DFT results

Calculations on C on O's site next to Ca on Al's site in alpha-Al2O3 (R-3c) (charge 0, spin 1/2, about C1 symmetry, nucleus: Al with 5 O at 1.85 to 1.99 Å and 1 C at 2.14 Å, 2.14 Å from the atom with the most spin) with DD-PBE0 on HSE06 geometries (remark: this charge is never the stable one; the isotropic part lacks core polarization) yield an isotropic ²⁷Al hyperfine coupling a of 63.9 MHz and an axial ²⁷Al hyperfine coupling b (A∥ = a + 2b) of 7.95 MHz.

Calculations on a Cr-on-Al substitution (CrAl) in aluminum nitride (AlN) (charge +1, spin 1, about C3v symmetry, nucleus: Al with 4 N at 1.88 to 1.92 Å, 4.95 Å from the atom with the most spin) with DD-PBE0 on HSE06 geometries (remark: the isotropic part lacks core polarization) yield an isotropic ²⁷Al hyperfine coupling a of 0.18 MHz and an axial ²⁷Al hyperfine coupling b (A∥ = a + 2b) of 0.16 MHz.

With hybrid DFT (HSE06), we obtain for the Hf–Al complex (HfZr–AlZr) in monoclinic zirconia (P2₁/c) (charge 0, spin 1/2, about C1 symmetry, nucleus: Al with 6 O at 1.85 to 2.11 Å, part of the defect, 2.11 Å from the atom with the most spin) (remark: a lower, rearranged state exists; the isotropic part lacks core polarization) an isotropic ²⁷Al hyperfine coupling a of -14.9 MHz and an axial ²⁷Al hyperfine coupling b (A∥ = a + 2b) of 0.86 MHz.

Calculations on Al on Sn's site next to In on Sn's site in rutile SnO2 (P42/mnm) (charge -1, spin 1/2, about Cs symmetry, nucleus: Al with 6 O at 1.86 to 2.06 Å, part of the defect, 2.06 Å from the atom with the most spin) with PBEsol on HSE06 geometries (remark: the isotropic part lacks core polarization) yield an isotropic ²⁷Al hyperfine coupling a of -14.6 MHz and an axial ²⁷Al hyperfine coupling b (A∥ = a + 2b) of 0.48 MHz.

With DD-PBE0 on HSE06 geometries, we obtain for the Be–Al complex (BeC–AlC) in diamond (carbon) (charge 0, spin 1/2, about Cs symmetry, nucleus: Al with 6 C at 1.87 to 2.22 Å and 1 Be at 1.94 Å, part of the defect, 1.97 Å from the atom with the most spin) (remark: the isotropic part lacks core polarization) an isotropic ²⁷Al hyperfine coupling a of -57.5 MHz and an axial ²⁷Al hyperfine coupling b (A∥ = a + 2b) of 12.4 MHz.

With r2SCAN on HSE06 geometries, we obtain for the H–Al complex (Hᵢ–Al_{Ti}) in anatase titanium dioxide (I4₁/amd) (charge +1, spin 1/2, about Cs symmetry, nucleus: Al with 6 O at 1.84 to 1.98 Å, part of the defect, 1.92 Å from the atom with the most spin) (remark: a lower, rearranged state exists; the isotropic part lacks core polarization) an isotropic ²⁷Al hyperfine coupling a of -20.1 MHz and an axial ²⁷Al hyperfine coupling b (A∥ = a + 2b) of 0.97 MHz.

With r2SCAN on HSE06 geometries, we obtain for the Al–Al complex (AlLa–AlLa) in hexagonal lanthanum oxide (P-3m1) (charge +1, spin 1/2, about C1 symmetry, nucleus: Al with 4 O at 1.77 to 1.85 Å and 1 Al at 2.65 Å, part of the defect, 3.35 Å from the atom with the most spin) (remark: the isotropic part lacks core polarization) an isotropic ²⁷Al hyperfine coupling a of -2.07 MHz and an axial ²⁷Al hyperfine coupling b (A∥ = a + 2b) of 0.50 MHz.

Calculations on the N–Al complex (NO–AlGe) in rutile germanium dioxide (P4₂/mnm) (charge +1, spin 1/2, about C1 symmetry, nucleus: Al with 5 O at 1.76 to 1.97 Å and 1 N at 1.89 Å, part of the defect, 1.89 Å from the atom with the most spin) with hybrid DFT (HSE06) (remark: this charge is never the stable one; the isotropic part lacks core polarization) yield an isotropic ²⁷Al hyperfine coupling a of -14.1 MHz and an axial ²⁷Al hyperfine coupling b (A∥ = a + 2b) of 1.90 MHz.

Calculations on Al on Si's site next to Al on Si's site in Si2N2O (Cmc21) (charge 0, spin 1, about C1 symmetry, nucleus: Al with 1 O at 1.68 Å and 3 N at 1.79 to 1.89 Å, part of the defect, 1.86 Å from the atom with the most spin) with PBEsol on HSE06 geometries (remark: the isotropic part lacks core polarization) yield an isotropic ²⁷Al hyperfine coupling a of -17.1 MHz and an axial ²⁷Al hyperfine coupling b (A∥ = a + 2b) of -0.28 MHz.

With hybrid DFT (HSE06), we obtain for the N–Al complex (NO–AlSi) in zircon-type hafnium silicate (charge +3, spin 1/2, about C1 symmetry, nucleus: Al with 4 O at 1.70 to 1.81 Å, part of the defect, 2.91 Å from the atom with the most spin) (remark: the isotropic part lacks core polarization) an isotropic ²⁷Al hyperfine coupling a of -0.55 MHz and an axial ²⁷Al hyperfine coupling b (A∥ = a + 2b) of 0.70 MHz.